| Compound | Symmetry | System | Method | Remark | Result |
|---|---|---|---|---|---|
| Ta2WVS8 | Pmm2 | P substituting for S (P_S) (next to 1 Ta and 2 V), 1 in 16 | v2-sregTM | - | density of states within about 0.4 eV of the Fermi energy 0.445 states/eV per atom; spin polarisation near the Fermi level 1.29 %; total spin magnetic moment of the cell 2.878 μ_B; maximum atom-resolved spin moment 1.003 μ_B |
| Ca3Cu4 | R-3 | - | r²SCAN | - | density of states within about 0.4 eV of the Fermi energy 0.444 states/eV per atom |
| Zn4Ga6Al5In | C2/m | - | PBEsol | - | density of states within about 0.4 eV of the Fermi energy 0.359 states/eV per atom; Zn2Ga3Al3–Zn2Ga3In3 mixing energy (Immm endmembers as reference) 18.79 meV per atom |
| Pd5AuAl6 | P2/m | - | r²SCAN | - | density of states within about 0.4 eV of the Fermi energy 0.257 states/eV per atom |
| RbMnP | P4/nmm | neutral interstitial H atom (H_i), 24-atom cell | PBEsol | doubtful: the run may have ended in a false, metastable or unconverged electronic or spin state | density of states within about 0.4 eV of the Fermi energy 0.720 states/eV per atom; spin polarisation near the Fermi level -47.68 %; total spin magnetic moment of the cell 13.16 μ_B; maximum atom-resolved spin moment 1.684 μ_B |
| Ag2ZnIn | I4/mmm | Cd substituting for Ag (CdAg), 1 in 16 | r²SCAN | - | density of states within about 0.4 eV of the Fermi energy 0.297 states/eV per atom |
| NbMoPt2Al4 | Pmm2 | neutral Pt-site vacancy (VPt) (next to 6 Al, 4 Nb and 2 Pt), 32-atom cell | v2-sregTM | - | density of states within about 0.4 eV of the Fermi energy 0.557 states/eV per atom |
| Ta4ZnC2P | P-6m2 | - | TM | - | density of states within about 0.4 eV of the Fermi energy 0.309 states/eV per atom |
| La4Ag2O | I4/mmm | - | OFR2 | - | density of states within about 0.4 eV of the Fermi energy 0.906 states/eV per atom |
| Cu2Sb-type manganese aluminum germanide | P4/nmm | Sn substituting for Ge (SnGe), 12.5% Sn | HISS | - | density of states within about 0.4 eV of the Fermi energy 0.265 states/eV per atom; spin polarisation near the Fermi level -10.41 %; total spin magnetic moment of the cell 30.35 μ_B; maximum atom-resolved spin moment 4.087 μ_B |
| Zr5Co2Ga | I4/mcm | Pb substituting for Ga (PbGa), 1 in 4 | LDA | - | density of states within about 0.4 eV of the Fermi energy 1.211 states/eV per atom |
| Ti2NbPd | P4/mmm | neutral Nb-site vacancy (VNb), 32-atom cell | mBEEF | - | density of states within about 0.4 eV of the Fermi energy 1.064 states/eV per atom |
| C15 ErPt2 | - | Zr substituting for Er (ZrEr), 1 in 8 | HSE06 | not the ground state; doubtful | density of states within about 0.4 eV of the Fermi energy 0.494 states/eV per atom; total spin magnetic moment of the cell 21.56 μ_B |
| Au8Zn2Sn | C2/m | - | r²SCAN | - | density of states within about 0.4 eV of the Fermi energy 0.254 states/eV per atom |
| Ti3Fe8Pt | P3m1 | - | PBEsol | - | density of states within about 0.4 eV of the Fermi energy 1.200 states/eV per atom; spin polarisation near the Fermi level -9.31 %; maximum atom-resolved spin moment 1.411 μ_B |
| MnCr2GeSe6 | R3 | - | optB88-vdW | - | density of states within about 0.4 eV of the Fermi energy 0.381 states/eV per atom; spin polarisation near the Fermi level 47.14 %; maximum atom-resolved spin moment 3.512 μ_B |
| hexagonal Laves phase Be2W | - | Cr substituting for W (CrW), 1 in 12 | r²SCAN | - | density of states within about 0.4 eV of the Fermi energy 0.231 states/eV per atom |
| ordered GeS0.5Se0.5 | P3m1 | - | vdW-DF-C09 | - | density of states within about 0.4 eV of the Fermi energy 0.055 states/eV per atom |
| MoVSe4 | P-3m1 | Bi substituting for vanadium (Bi_V), 1 in 6 | r2SCAN+D3(BJ) | - | density of states within about 0.4 eV of the Fermi energy 0.209 states/eV per atom; spin polarisation near the Fermi level 17.96 %; total spin magnetic moment of the cell 4.803 μ_B; maximum atom-resolved spin moment 1.138 μ_B |
| Cu2VS4 | - | Cl substituting for S in a sheet, 1 in 16 | BEEF-vdW | - | density of states within about 0.4 eV of the Fermi energy 0.583 states/eV per atom; spin polarisation near the Fermi level -12.04 %; total spin magnetic moment of the cell 2.206 μ_B; maximum atom-resolved spin moment 0.136 μ_B |
| Au4AgCu2 | Pbam | Li substituting for Au (12-fold site), 1 in 16 | r2SCAN+D3(BJ)-ATM | - | density of states within about 0.4 eV of the Fermi energy 0.277 states/eV per atom |
| Pt2Si | I4/mmm | Ca substituting for Pt, 1 in 16 | r²SCAN | - | density of states within about 0.4 eV of the Fermi energy 0.412 states/eV per atom |
| ordered Ta0.5Nb0.5N | P3m1 | O substituting for N (ON) (site 3 of 8), 12.5% O | HSE12s | - | density of states within about 0.4 eV of the Fermi energy 0.211 states/eV per atom |
| In3S4 | I41/amd | Au substituting for In (4-fold site), 1 in 12 | r²SCAN | - | density of states within about 0.4 eV of the Fermi energy 0.218 states/eV per atom |
| URuAl | P-62m | neutral antisite Al on the Ru sublattice (AlRu) (next to 6 Al and 3 U), 27-atom cell | r²SCAN | - | density of states within about 0.4 eV of the Fermi energy 1.071 states/eV per atom; spin polarisation near the Fermi level 38.63 %; total spin magnetic moment of the cell 19.01 μ_B; maximum atom-resolved spin moment 2.198 μ_B |
| Ni4CuIn | F-43m | - | HSEsol | not the ground state; doubtful | density of states within about 0.4 eV of the Fermi energy 0.594 states/eV per atom |
| Y2ScAu2 | P4/mbm | - | HSE06 | - | density of states within about 0.4 eV of the Fermi energy 0.971 states/eV per atom |
| plutonium trichloride | P63/m | neutral Pu-site vacancy (VPu), 24-atom cell | PBEsol | doubtful | density of states within about 0.4 eV of the Fermi energy 1.300 states/eV per atom; spin polarisation near the Fermi level 99.99 % |
| Ca5Pb3 | P63/mcm | Ag substituting for Pb, 1 in 12 | BEEF-vdW | - | density of states within about 0.4 eV of the Fermi energy 0.580 states/eV per atom |
| Hf2Nb2TiC5 | R3m | W substituting for Ti (WTi), 1 in 4 | HSE06 | - | density of states within about 0.4 eV of the Fermi energy 0.231 states/eV per atom |
| Sc6Cu5Zn | Cmmm | - | r²SCAN | - | density of states within about 0.4 eV of the Fermi energy 0.697 states/eV per atom |
| TiMo3Ga2C2 | P3m1 | neutral Ga-site vacancy (VGa) (next to 6 Ga and 6 Mo), 32-atom cell | PBEsol | - | density of states within about 0.4 eV of the Fermi energy 0.481 states/eV per atom |